We ran CCSD(T)//ωB97X-D3(BJ) on the gas-phase dissociative ionization e⁻ + MnOBr → MnO + Br⁺ + 2 e⁻ (remark: not checked against measurements) and found that its thermochemical threshold energy at 0 K is 14.79 eV. When a Br atom (bonded to Hf; one of 4 alike) of intact adsorbed HfBr4 on dehydrated amorphous SiO2 surface exposing strained silicon atoms and bearing 1.4 free OH groups per square nanometer (0.69 nm⁻² coverage) is calculated with PBEsol ΔSCF on r²SCAN+rVV10 geometries (remark: not checked against measurements; one small patch, and a learned potential made the glass; the surface is metastable, as it has a lower form; at best metastable, as a reacted form is lower), the core-level Br 3d5/2 binding-energy shift (relative to Br bonded to Hf in gaseous HfBr4) is -1.07 eV.